Cd4Te2SeS (space group I-42m) was studied in r²SCAN+rVV10, where its rms displacement of Cd along c at 298 K equals 0.150 Å, its u_rms,⊥c(Cd, 298 K) equals 0.151 Å, its rms displacement of Te along c at 298 K equals 0.127 Å, its u_rms,⊥c(Te, 298 K) equals 0.134 Å, its rms displacement of Se along c at 298 K equals 0.138 Å and its u_rms,⊥c(Se, 298 K) equals 0.126 Å.
Ba3CaIrO6 (space group R-3c) was studied in DFT-r2SCAN, where its rms displacement of Ba along c at 298 K equals 0.081 Å, its u_rms,⊥c(Ba, 298 K) equals 0.082 Å, its rms displacement of Ca along c at 298 K equals 0.070 Å, its u_rms,⊥c(Ca, 298 K) equals 0.079 Å, its rms displacement of Ir along c at 298 K equals 0.057 Å and its u_rms,⊥c(Ir, 298 K) equals 0.061 Å.
Within DFT-r2SCAN, HoTiSi (space group P4/nmm) is found to have an rms displacement of Ho along c at 298 K of 0.070 Å, a u_rms,⊥c(Ho, 298 K) of 0.076 Å, an rms displacement of Ti along c at 298 K of 0.070 Å, a u_rms,⊥c(Ti, 298 K) of 0.076 Å, an rms displacement of Si along c at 298 K of 0.080 Å and a u_rms,⊥c(Si, 298 K) of 0.076 Å.
Within DFT-r2SCAN, BaAuSeF (space group Cmme) is found to have a √⟨u_a²⟩ of Se at 298 K of 0.122 Å, a r.m.s. amplitude of vibration of selenium parallel to the b axis at 298 K of 0.120 Å, an rms displacement of Se along c at 298 K of 0.121 Å, a √⟨u_a²⟩ of F at 298 K of 0.120 Å, a r.m.s. amplitude of vibration of fluorine parallel to the b axis at 298 K of 0.120 Å and an rms displacement of F along c at 298 K of 0.126 Å.